| formula | system | method | remark | defect level (-1/-2) above EV of a-InGaZnO4 [eV] | EC − Et (-1/-2, a-InGaZnO4) [eV] | defect level (-1/-2) above EV of a-SiO2 [eV] | EC − Et (-1/-2, a-SiO2) [eV] |
|---|---|---|---|---|---|---|---|
| Zn on Si's site near the interface of amorphous SiO2 on amorphous InGaZnO4 | 5.3 Å into the amorphous SiO2 from interface 1, at a site bonded to 4 O | HSE06 hybrid DFT | one site in one model; a metastable level; this method missed its lab check | 2.50 | 0.13 | 3.23 | 4.25 |